Calculated properties

With r²SCAN+SOC, we obtain for the (001) facet of tetragonal PdAg₂ (space group I4/mmm, #139) (17.8 Å film) (remark: doubtful) a work function of 4.31 eV.

Calculations on the (100) surface of TaB (space group Cmcm) (9.8 Å film) with DFT-PBEsol yield a work function of 4.30 eV. When TaB (Cmcm) is measured, the work function is 2.9 eV.

With DFT-r2SCAN, we obtain for the (110) surface of NbNi2Sn (space group Fm-3m) (8.7 Å film) a work function of 4.55 eV.

Calculations on a freestanding sheet of trigonal IrNi₃Se₈ (space group P3̄m1, #164) (2 layers) with r²SCAN+D3(BJ) yield a work function of 5.43 eV.

Calculations on the (110) facet of orthorhombic V₃GaC (space group Cmcm, #63) (8.5 Å film) with DFT-r2SCAN yield a work function of 3.64 eV.

Calculations on the (100) facet of orthorhombic Ru₂Ni₃Al₅ (space group Cmmm, #65) (4.1 Å film) with DFT-r2SCAN yield a work function of 4.78 eV.

Calculations on the (001) facet of orthorhombic YGeBi (space group Cmcm, #63) (6.2 Å film) with r²SCAN+rVV10+SOC yield a work function of 4.06 eV.

With r²SCAN+rVV10, we obtain for the (100) facet of tetragonal LaRh₂B₂N (space group I4/mmm, #139) (7.7 Å film) a work function of 3.84 eV.

With DFT-PBEsol, we obtain for the (112̄0) facet of rhombohedral In₅AsSb₄ (space group R3̄m, #166) (4.2 Å film) a work function of 4.52 eV.

Calculations on a (101) film of PtTe (about 14 Å thick) with BEEF-vdW yield a work function of 4.95 eV.

With WC, we obtain for the (10-10) surface of Ba2Ag3In6 (space group P-62m) (22.3 Å film) a work function of 2.66 eV.

Calculations on the (101̄1) facet of monoclinic MgZr₂ (space group C2/m, #12) (5.5 Å film) with DFT-PBEsol yield a work function of 3.61 eV.

With N12, we obtain for a slab cut parallel to the (100) plane of Hf₄Se (about 8 Å thick, with Sn for the outermost Hf) a work function of 4.10 eV.

Calculations on the (100) facet of tetragonal Ba₂Cu₃Se₂O₂ (space group I4/mmm, #139) (4.0 Å film) with vdW-DF2 yield a work function of 5.01 eV.

With DFT-PBEsol, we obtain for the (110) facet of tetragonal Ti₂MoSb (space group P4/mmm, #123) (4.8 Å film) a work function of 4.41 eV.

With DFT (LDA), we obtain for the (101̄0) facet of rhombohedral InBiO₂ (space group R3̄m, #166) (8.7 Å film) a work function of 3.93 eV.